Compound, Symmetry, Method, Remark, m_h* in the heaviest direction (HSE06) [m0]
BaCdAsF, P4/nmm, HSE06, or more, 50